| crystal | space group | method | longest distance from Ta to its first shell of neighbours [Å] |
|---|---|---|---|
| Pd2Ta | Immm, no. 71 | r2SCAN meta-GGA | 2.876 |